{"compound": "RbGdS2", "space_group": "R-3m", "method": "GGA-PBEsol", "lattice constant a [Å]": 4.065, "lattice constant c [Å]": 22.66, "density [g/cm³]": 4.715, "mean distance to the nearest neighbour [Å]": 2.899, "shortest distance between two atoms [Å]": 2.768, "measured": "a = 4.098, c = 22.88 Å (α-NaFeO2 type, X-ray diffraction)"}
{"compound": "Y2CdP2Br2", "space_group": "R3m", "system": "Se on the Br site (Se(Br)) (3-fold site), 25% Se doping", "method": "r2SCAN meta-GGA", "lattice constant a [Å]": 8.156, "lattice constant c [Å]": 20.92, "mean distance from the doped site to its 3 nearest neighbours [Å]": 2.856, "change in volume per atom [%]": -2.492}
{"compound": "GeSi2N4", "space_group": "Imma", "system": "Al on the Ge site (Al(Ge)), 1-in-4 replacement", "method": "GGA-PBEsol", "lattice constant a [Å]": 5.608, "lattice constant b [Å]": 5.547, "lattice constant c [Å]": 7.926, "mean distance from the doped site to its 6 nearest neighbours [Å]": 1.965, "change in volume per atom [%]": -0.469}
{"compound": "barium strontium lead oxide (Ba3Sr3Pb2O2)", "space_group": "P-4m2", "method": "GGA-PBE", "lattice constant a [Å]": 5.404, "lattice constant c [Å]": 10.75, "density [g/cm³]": 5.933, "mean distance to the nearest neighbour [Å]": 2.886, "mean distance from O to its 6 nearest neighbours [Å]": 2.698}
{"compound": "Si7Ge6Sn", "space_group": "Cm", "system": "Al substituting for Si (site 6 of 7), 1 in 21", "method": "GGA-PBE", "lattice constant a [Å]": 6.949, "lattice constant b [Å]": 4.011, "lattice constant c [Å]": 23.10, "mean distance from the doped site to its 4 nearest neighbours [Å]": 2.485, "change in volume per atom [%]": 0.371}
{"compound": "Cd5STe4", "space_group": "Cm", "system": "In on the Cd site (In(Cd)) (site 4 of 5), 1-in-15 replacement", "method": "GGA-PBE", "lattice constant a [Å]": 7.968, "lattice constant b [Å]": 4.599, "lattice constant c [Å]": 19.02, "mean distance from the doped site to its 4 nearest neighbours [Å]": 2.927, "change in volume per atom [%]": 1.225}
{"compound": "cobalt vanadium phosphide (CoVP2)", "space_group": "P6_3/mmc", "method": "GGA-PBE", "lattice constant a [Å]": 3.278, "lattice constant c [Å]": 10.95, "density [g/cm³]": 5.600, "mean distance to the nearest neighbour [Å]": 2.299, "shortest distance between two atoms [Å]": 2.260}
{"compound": "LaB6", "space_group": "Pm-3m", "system": "Al substituting for B, 4.17% Al", "method": "GGA-PBEsol", "lattice constant a [Å]": 4.206, "mean distance from the doped site to its 5 nearest neighbours [Å]": 2.000, "change in volume per atom [%]": 5.675}
{"compound": "scandium indium gallium nitride (ScIn4GaN6)", "space_group": "C2/m", "method": "GGA-PBEsol", "lattice constant a [Å]": 16.71, "lattice constant b [Å]": 3.221, "lattice constant c [Å]": 5.599}
{"compound": "TaSn2S5Te", "system": "2D sheet", "method": "GGA-PBEsol", "lattice constant a [Å]": 6.492, "lattice constant b [Å]": 11.11, "mean distance to the nearest neighbour [Å]": 2.503, "height between the outermost atoms [Å]": 3.235, "mean distance from Te to its 3 nearest neighbours [Å]": 2.886}
{"compound": "hafnium vanadium carbide (Hf2VC3)", "space_group": "P2/m", "system": "Sc on the Hf site (Sc(Hf)) (site 2 of 3), 12.5% Sc doping", "method": "r2SCAN meta-GGA", "lattice constant a [Å]": 5.491, "lattice constant b [Å]": 3.179, "lattice constant c [Å]": 7.775, "mean distance from the doped site to its 6 nearest neighbours [Å]": 2.344, "change in volume per atom [%]": -0.090}
{"compound": "TaWMo", "space_group": "I4mm", "method": "GGA-PBEsol", "lattice constant a [Å]": 3.177, "lattice constant c [Å]": 9.581, "density [g/cm³]": 15.82, "mean distance to the nearest neighbour [Å]": 2.734, "shortest distance between two atoms [Å]": 2.716}